In2GaAsP2 (Cc), (010) surface, 18.5 Å film
functional: r²SCAN
specific surface energy: 0.69 J/m²

CdAs (Pbca), (010) surface, 3.9 Å film
functional: PBE+D3
remark: doubtful: it includes the strain energy of another functional's geometry
specific surface energy: 0.61 J/m²

W2Ta (Fmmm, #69), (001)-oriented surface, t_film = 13.6 Å
functional: GGA-PBEsol
remark: doubtful: it includes the strain energy of another functional's geometry
specific surface energy: 3.50 J/m²

NiCoSi4 (P4/mmm, #123), (101)-oriented surface, t_film = 12.3 Å
functional: SevenNet-0 (machine-learned potential)
specific surface energy: 0.85 J/m²

ordered Zr0.5Ti0.5O2 (C2/m, #12), (100)-oriented surface, t_film = 10.3 Å
functional: rigid-ion Morse (force field)
specific surface energy: 1.63 J/m²

HfTi2N3 (Immm), (001) surface, 18.5 Å film
functional: GGA-PBE
specific surface energy: 2.62 J/m²

D024 Pd3Ti (P63/mmc, #194), (0001)-oriented surface, t_film = 11.3 Å
functional: LDA
remark: doubtful: it includes the strain energy of another functional's geometry
specific surface energy: 2.07 J/m²

ZrSiN2O (Cc, #9), (010)-oriented surface, t_film = 5.7 Å
functional: GGA-PBE
specific surface energy: 1.44 J/m²

YInN2 (P4/mmm), (110) surface, 4.8 Å film
functional: GGA-PBE
specific surface energy: 0.76 J/m²

Cu2HgZn (Pmmm), (110) surface, 6.4 Å film
functional: GGA-PBEsol
specific surface energy: 1.05 J/m²

TaVO4 (Cmmm, #65), (010)-oriented surface, t_film = 10.0 Å
functional: MACE-MPA-0 (machine-learned potential)
specific surface energy: 0.51 J/m²

VNb3N4 (P-6m2, #187), (11-20)-oriented surface, t_film = 4.4 Å
functional: GGA-PBEsol
specific surface energy: 2.77 J/m²

ZnAuLa2 (P4/mmm, #123), (110)-oriented surface, t_film = 10.7 Å
functional: PET-OMat-S (machine-learned potential)
specific surface energy: 0.64 J/m²

MnP-type PtSi, (010)-oriented surface, t_film = 5.4 Å
functional: LDA
remark: doubtful: it includes the strain energy of another functional's geometry
specific surface energy: 1.77 J/m²

HfZr3 (P-6m2), (11-20) surface, 6.4 Å film
functional: GGA-PBE
remark: doubtful: it includes the strain energy of another functional's geometry
specific surface energy: 1.71 J/m²

rock-salt TaC (Fm-3m, #225), (110)-oriented surface, t_film = 6.3 Å
functional: PET-MAD-S 1.6 (machine-learned potential)
specific surface energy: 3.56 J/m²
experiment: TaC (phase not stated): mean surface energy = 1.29 J/m² (1373 K)

CuAl5 (Cmmm), (100) surface, 7.9 Å film
functional: LDA
remark: doubtful: it includes the strain energy of another functional's geometry
specific surface energy: 1.28 J/m²

AuPd (R-3m, #166), (10-10)-oriented surface, t_film = 5.7 Å
functional: PET-OMAD-S (machine-learned potential)
specific surface energy: 1.51 J/m²

Ge5STe4 (Cm), (010) surface, 4.2 Å film
functional: PET-OMat-S (machine-learned potential)
specific surface energy: 0.18 J/m²

NiRuSi4 (C2/m, #12), (100)-oriented surface, t_film = 6.3 Å
functional: GGA-PBE
specific surface energy: 1.18 J/m²

FeZr2 (I4/mcm, #140), (101)-oriented surface, t_film = 6.3 Å
functional: MACE-MPA-0 (machine-learned potential)
specific surface energy: 1.80 J/m²

Cu3Pt (Pm-3m), (111) surface, 4.3 Å film
functional: MACE-MPA-0 (machine-learned potential)
specific surface energy: 1.31 J/m²

cubic RuSe2, (001)-oriented surface, t_film = 5.9 Å
functional: r²SCAN
remark: doubtful: it includes the strain energy of another functional's geometry
specific surface energy: 1.04 J/m²

Ag2CuSn (P21/m), (100) surface, 9.8 Å film
functional: MACE-MPA-0 (machine-learned potential)
specific surface energy: 0.58 J/m²